compound  system  theory  remark  result
isolated neutral Pd–I diatomic system  interaction energy as a fraction of the bare internuclear repulsion, lowest state identified  scalar-relativistic r2SCAN  not checked against measurements  Coulomb screening factor for atoms 1.4 Å apart 0.00177; Coulomb screening factor for atoms 1.5 Å apart 0.00118; Coulomb screening factor for atoms 1.6 Å apart 0.000757; Coulomb screening factor for atoms 1.8 Å apart 0.000249; Coulomb screening factor for atoms 2 Å apart -3.65e-06; Coulomb screening factor for atoms 2.2 Å apart -0.000122
an isolated pair of neutral Mo and Cs atoms  lowest electronic state found, the interaction energy over the bare nuclei's repulsion  scalar-relativistic r2SCAN  not checked against measurements  Coulomb screening factor for atoms 0.35 Å apart 0.0919; Coulomb screening factor for atoms 0.4 Å apart 0.0723; Coulomb screening factor for atoms 0.45 Å apart 0.0587; Coulomb screening factor for atoms 0.5 Å apart 0.0485; Coulomb screening factor for atoms 0.6 Å apart 0.0333; Coulomb screening factor for atoms 0.7 Å apart 0.0226
isolated neutral Cl–Ga diatomic system  interaction energy as a fraction of the bare internuclear repulsion, lowest state identified  scalar-relativistic r2SCAN  not checked against measurements  Coulomb screening factor for atoms 1.8 Å apart -0.000745; Coulomb screening factor for atoms 2 Å apart -0.00121
isolated neutral Sn–Os diatomic system  interaction energy as a fraction of the bare internuclear repulsion, lowest state identified  scalar-relativistic r2SCAN  not checked against measurements  Coulomb screening factor for atoms 0.9 Å apart 0.00763; Coulomb screening factor for atoms 1 Å apart 0.00536
an isolated pair of neutral Ni and Hf atoms  lowest electronic state found, the interaction energy over the bare nuclei's repulsion  scalar-relativistic r2SCAN  not checked against measurements  Coulomb screening factor for atoms 0.3 Å apart 0.113; Coulomb screening factor for atoms 0.35 Å apart 0.0871; Coulomb screening factor for atoms 0.4 Å apart 0.0670; Coulomb screening factor for atoms 0.45 Å apart 0.0523; Coulomb screening factor for atoms 0.5 Å apart 0.0415; Coulomb screening factor for atoms 0.6 Å apart 0.0266
an isolated pair of neutral Ti and As atoms  lowest electronic state found, the interaction energy over the bare nuclei's repulsion  scalar-relativistic r2SCAN  not checked against measurements; r2SCAN's free Ti atom has a configuration that isn't the lowest in CCSD(T)  Coulomb screening factor for atoms 1.5 Å apart 0.00146; Coulomb screening factor for atoms 1.6 Å apart 0.000862; Coulomb screening factor for atoms 1.8 Å apart 2.81e-05; Coulomb screening factor for atoms 2 Å apart -0.000377
isolated neutral Na–Pt diatomic system  interaction energy as a fraction of the bare internuclear repulsion, lowest state identified  scalar-relativistic r2SCAN  not checked against measurements  Coulomb screening factor for atoms 0.6 Å apart 0.0341; Coulomb screening factor for atoms 0.7 Å apart 0.0233; Coulomb screening factor for atoms 0.8 Å apart 0.0163
isolated neutral Ne–Ba diatomic system  interaction energy as a fraction of the bare internuclear repulsion, lowest state identified  scalar-relativistic r2SCAN  not checked against measurements  Coulomb screening factor for atoms 0.6 Å apart 0.0463; Coulomb screening factor for atoms 0.7 Å apart 0.0334; Coulomb screening factor for atoms 0.8 Å apart 0.0234; Coulomb screening factor for atoms 0.9 Å apart 0.0163; Coulomb screening factor for atoms 1 Å apart 0.0115; Coulomb screening factor for atoms 1.1 Å apart 0.00829
isolated neutral Ir–Pb diatomic system  interaction energy as a fraction of the bare internuclear repulsion, lowest state identified  scalar-relativistic r2SCAN  not checked against measurements; lacks spin-orbit coupling, which matters here  Coulomb screening factor for atoms 1.2 Å apart 0.00204; Coulomb screening factor for atoms 1.3 Å apart 0.00143; Coulomb screening factor for atoms 1.4 Å apart 0.000996; Coulomb screening factor for atoms 1.5 Å apart 0.000671; Coulomb screening factor for atoms 1.6 Å apart 0.000440; Coulomb screening factor for atoms 1.8 Å apart 0.000160
isolated neutral Ga–Ga diatomic system  interaction energy as a fraction of the bare internuclear repulsion, lowest state identified  scalar-relativistic r2SCAN  not checked against measurements  Coulomb screening factor for atoms 0.25 Å apart 0.178; Coulomb screening factor for atoms 0.3 Å apart 0.140; Coulomb screening factor for atoms 0.35 Å apart 0.109; Coulomb screening factor for atoms 0.4 Å apart 0.0844; Coulomb screening factor for atoms 0.45 Å apart 0.0670; Coulomb screening factor for atoms 0.5 Å apart 0.0544
isolated neutral S–Tl diatomic system  interaction energy as a fraction of the bare internuclear repulsion, lowest state identified  scalar-relativistic r2SCAN  not checked against measurements; lacks spin-orbit coupling, which matters here  Coulomb screening factor for atoms 1 Å apart 0.00788; Coulomb screening factor for atoms 1.1 Å apart 0.00557; Coulomb screening factor for atoms 1.2 Å apart 0.00394; Coulomb screening factor for atoms 1.3 Å apart 0.00276; Coulomb screening factor for atoms 1.4 Å apart 0.00189; Coulomb screening factor for atoms 1.5 Å apart 0.00123
isolated neutral Ti–W diatomic system  interaction energy as a fraction of the bare internuclear repulsion, lowest state identified  scalar-relativistic r2SCAN  not checked against measurements; r2SCAN's free Ti atom has a configuration that isn't the lowest in CCSD(T); lacks spin-orbit coupling, which matters here  Coulomb screening factor for atoms 1 Å apart 0.00534; Coulomb screening factor for atoms 1.1 Å apart 0.00348; Coulomb screening factor for atoms 1.2 Å apart 0.00221; Coulomb screening factor for atoms 1.3 Å apart 0.00134; Coulomb screening factor for atoms 1.4 Å apart 0.000753; Coulomb screening factor for atoms 1.5 Å apart 0.000361
isolated neutral Ar–Lu diatomic system  interaction energy as a fraction of the bare internuclear repulsion, lowest state identified  scalar-relativistic r2SCAN  not checked against measurements  Coulomb screening factor for atoms 1.3 Å apart 0.00301; Coulomb screening factor for atoms 1.4 Å apart 0.00225; Coulomb screening factor for atoms 1.5 Å apart 0.00168; Coulomb screening factor for atoms 1.6 Å apart 0.00125; Coulomb screening factor for atoms 1.8 Å apart 0.000679; Coulomb screening factor for atoms 2 Å apart 0.000368
an isolated pair of neutral K and Sc atoms  lowest electronic state found, the interaction energy over the bare nuclei's repulsion  scalar-relativistic r2SCAN  not checked against measurements  Coulomb screening factor for atoms 1.1 Å apart 0.0119; Coulomb screening factor for atoms 1.2 Å apart 0.00901; Coulomb screening factor for atoms 1.3 Å apart 0.00687; Coulomb screening factor for atoms 1.4 Å apart 0.00519; Coulomb screening factor for atoms 1.5 Å apart 0.00390; Coulomb screening factor for atoms 1.6 Å apart 0.00291
isolated neutral F–Xe diatomic system  interaction energy as a fraction of the bare internuclear repulsion, lowest state identified  scalar-relativistic r2SCAN  not checked against measurements  Coulomb screening factor for atoms 0.5 Å apart 0.0679; Coulomb screening factor for atoms 0.6 Å apart 0.0468; Coulomb screening factor for atoms 0.7 Å apart 0.0336; Coulomb screening factor for atoms 0.8 Å apart 0.0242; Coulomb screening factor for atoms 0.9 Å apart 0.0169; Coulomb screening factor for atoms 1 Å apart 0.0114
isolated neutral Cu–Sr diatomic system  interaction energy as a fraction of the bare internuclear repulsion, lowest state identified  scalar-relativistic r2SCAN  not checked against measurements  Coulomb screening factor for atoms 0.6 Å apart 0.0376; Coulomb screening factor for atoms 0.7 Å apart 0.0243; Coulomb screening factor for atoms 0.8 Å apart 0.0157; Coulomb screening factor for atoms 0.9 Å apart 0.0104; Coulomb screening factor for atoms 1 Å apart 0.00715; Coulomb screening factor for atoms 1.1 Å apart 0.00496
isolated neutral Co–Mo diatomic system  interaction energy as a fraction of the bare internuclear repulsion, lowest state identified  scalar-relativistic r2SCAN  not checked against measurements  Coulomb screening factor for atoms 0.25 Å apart 0.176; Coulomb screening factor for atoms 0.3 Å apart 0.136; Coulomb screening factor for atoms 0.35 Å apart 0.106; Coulomb screening factor for atoms 0.4 Å apart 0.0844; Coulomb screening factor for atoms 0.45 Å apart 0.0677; Coulomb screening factor for atoms 0.5 Å apart 0.0549
isolated neutral C–Hg diatomic system  interaction energy as a fraction of the bare internuclear repulsion, lowest state identified  scalar-relativistic r2SCAN  not checked against measurements  Coulomb screening factor for atoms 0.2 Å apart 0.219; Coulomb screening factor for atoms 0.25 Å apart 0.170; Coulomb screening factor for atoms 0.3 Å apart 0.133; Coulomb screening factor for atoms 0.35 Å apart 0.105; Coulomb screening factor for atoms 0.4 Å apart 0.0839; Coulomb screening factor for atoms 0.45 Å apart 0.0681
isolated neutral B–N diatomic system  interaction energy as a fraction of the bare internuclear repulsion, lowest state identified  scalar-relativistic r2SCAN  not checked against measurements  Coulomb screening factor for atoms 0.25 Å apart 0.280; Coulomb screening factor for atoms 0.3 Å apart 0.224; Coulomb screening factor for atoms 0.35 Å apart 0.182; Coulomb screening factor for atoms 0.4 Å apart 0.152; Coulomb screening factor for atoms 0.45 Å apart 0.128; Coulomb screening factor for atoms 0.5 Å apart 0.110
an isolated pair of neutral Ne atoms  lowest electronic state found, the interaction energy over the bare nuclei's repulsion  scalar-relativistic r2SCAN  this method missed its lab check on noble gases' repulsion below 80 eV  Coulomb screening factor for atoms 0.1 Å apart 0.531; Coulomb screening factor for atoms 0.125 Å apart 0.466; Coulomb screening factor for atoms 0.15 Å apart 0.413; Coulomb screening factor for atoms 0.2 Å apart 0.333; Coulomb screening factor for atoms 0.25 Å apart 0.273; Coulomb screening factor for atoms 0.3 Å apart 0.221
isolated neutral Pd–Os diatomic system  interaction energy as a fraction of the bare internuclear repulsion, lowest state identified  scalar-relativistic r2SCAN  not checked against measurements; lacks spin-orbit coupling, which matters here  Coulomb screening factor for atoms 1.1 Å apart 0.00328; Coulomb screening factor for atoms 1.2 Å apart 0.00220; Coulomb screening factor for atoms 1.3 Å apart 0.00145; Coulomb screening factor for atoms 1.4 Å apart 0.000955; Coulomb screening factor for atoms 1.5 Å apart 0.000609; Coulomb screening factor for atoms 1.6 Å apart 0.000375
isolated neutral O–Xe diatomic system  interaction energy as a fraction of the bare internuclear repulsion, lowest state identified  scalar-relativistic r2SCAN  not checked against measurements  Coulomb screening factor for atoms 0.5 Å apart 0.0695; Coulomb screening factor for atoms 0.6 Å apart 0.0477; Coulomb screening factor for atoms 0.7 Å apart 0.0339; Coulomb screening factor for atoms 0.8 Å apart 0.0245; Coulomb screening factor for atoms 0.9 Å apart 0.0173; Coulomb screening factor for atoms 1 Å apart 0.0117
isolated neutral O–Ge diatomic system  interaction energy as a fraction of the bare internuclear repulsion, lowest state identified  scalar-relativistic r2SCAN  not checked against measurements  Coulomb screening factor for atoms 1 Å apart 0.00835; Coulomb screening factor for atoms 1.1 Å apart 0.00410; Coulomb screening factor for atoms 1.2 Å apart 0.00120; Coulomb screening factor for atoms 1.3 Å apart -0.000706; Coulomb screening factor for atoms 1.4 Å apart -0.00191
an isolated pair of neutral Na and Sb atoms  lowest electronic state found, the interaction energy over the bare nuclei's repulsion  scalar-relativistic r2SCAN  not checked against measurements  Coulomb screening factor for atoms 1.8 Å apart 0.00110; Coulomb screening factor for atoms 2 Å apart 0.000543; Coulomb screening factor for atoms 2.2 Å apart 0.000133; Coulomb screening factor for atoms 2.4 Å apart -0.000160; Coulomb screening factor for atoms 2.6 Å apart -0.000338